We ran PET-OMat-S (machine-learned potential) on monoclinic Ti2Co3PtSi2 in Pm and found that its heat of formation is -0.47 eV per atom.
We ran DFT-PBEsol on rhombohedral AgAuI2 in R3m and found that its heat of formation is -0.19 eV per atom.
When orthorhombic HfZrSrBaO6 in Pmmm is calculated with DFT-PBE (remark: doubtful: it includes the strain energy of another functional's geometry), the heat of formation is -3.33 eV per atom.
We ran r²SCAN+rVV10 on rhombohedral Ge2BiSbTe5 in R3m and found that its heat of formation is -0.11 eV per atom.
We ran DFT-PBEsol on AuFeSe2 in Amm2 (remark: doubtful) and found that its heat of formation is 0.16 eV per atom.
When hexagonal Nb5ZrN6 in P-6m2 is calculated with PET-MAD-S 1.6 (machine-learned potential), the heat of formation is -1.44 eV per atom.
When an ultrathin sheet of TiZrSnS6 is calculated with DFT-r2SCAN (remark: doubtful: it includes the strain energy of another functional's geometry), the heat of formation is -1.19 eV per atom.
When HfZr2Nb2N5 in Cm is calculated with DFT-PBEsol, the heat of formation is -1.68 eV per atom.
We ran DFT-PBEsol on monoclinic Mn2GeMoO7 in Cm and found that its heat of formation is -1.72 eV per atom.
When CdCu3S4 in P3m1 is calculated with DFT (LDA), the heat of formation is -0.35 eV per atom.
We ran DFT-PBEsol on hexagonal MoTiSi in P-62m and found that its heat of formation is -0.63 eV per atom.
We ran DFT-PBE on W3MnB2C in Cmcm and found that its heat of formation is -0.03 eV per atom.